DFT results

HSE06//r²SCAN+rVV10 predicts that hydroxylated m-HfO₂ (001) surface, bridging OH density 7.6 nm⁻², following replacement of 7.6 OH nm⁻² by Cl (1.05 nm² cell) has a vacuum level offset between the modified and unmodified surfaces (modified minus unmodified), referenced to the bulk-like region of the slab of 0.86 eV.

r²SCAN+rVV10 predicts that pristine rutile TiO₂(110) after substitution of 2 F for each of 5.2 O/nm² (1.15 nm² cell) (remark: sensitive to the slab's thickness) has a vacuum level offset between the modified and unmodified surfaces (modified minus unmodified), referenced to the bulk-like region of the slab of 1.73 eV.

r²SCAN+rVV10 gives initially bare Si(100), with buckled dimers (p(2×2)), after adsorbing 6.8 Br per nm² (1.18 nm² cell) (remark: this method missed its lab check on level shifts) a vacuum level offset between the modified and unmodified surfaces (modified minus unmodified), referenced to the bulk-like region of the slab of 0.43 eV.

RPBE//r²SCAN+rVV10 predicts that initially clean β-Si₃N₄(10-10) with 1.5 N/nm² replaced by Cl (3 Cl per N) (1.32 nm² cell) (remark: a rebuilt layer, which a real surface needn't reach) has a vacuum level offset between the modified and unmodified surfaces (modified minus unmodified), referenced to the bulk-like region of the slab of -0.03 eV.

r²SCAN+rVV10 gives the (101) surface of α-cristobalite SiO₂ with 4.9 single silanols per nm², after replacing 1.2 OH per nm² with F (1.63 nm² cell) a vacuum level offset between the modified and unmodified surfaces (modified minus unmodified), referenced to the bulk-like region of the slab of 0.15 eV.

RPBE//r²SCAN+rVV10 predicts that HF/fluorinated α-Al₂O₃(0001), θ(HF) = 5.8 nm⁻², bridging F before adsorption 15.3 nm⁻² (1.37 nm² cell) (remark: a rebuilt layer, which a real surface needn't reach) has a vacuum level offset between the modified and unmodified surfaces (modified minus unmodified), referenced to the bulk-like region of the slab of 0.20 eV.

rev-vdW-DF2//r²SCAN+rVV10 predicts that AlN(10-10), with one OH on each top Al and one H on each top N, after replacing 2.2 OH per nm² by Cl (0.93 nm² cell) (remark: the starting surface has a lower form) has a vacuum level offset between the modified and unmodified surfaces (modified minus unmodified), referenced to the bulk-like region of the slab of 0.59 eV.

rev-vdW-DF2//r²SCAN+rVV10 predicts that the rearranged bare (010) surface of β-Ga₂O₃ after fluorine replaces 2.9 oxygen atoms per square nanometer in a ratio of 2 F to one O (1.37 nm² cell) (remark: a rebuilt layer, which a real surface needn't reach) has a vacuum level offset between the modified and unmodified surfaces (modified minus unmodified), referenced to the bulk-like region of the slab of -0.83 eV.

HSE06//r²SCAN+rVV10 gives initially bare a-InGaZnO₄ with 1.7 HCl adsorbed per nm² (1.16 nm² cell) (remark: a rebuilt layer, which a real surface needn't reach; one patch of a glass that a learned potential made) a vacuum level offset between the modified and unmodified surfaces (modified minus unmodified), referenced to the bulk-like region of the slab of 0.23 eV.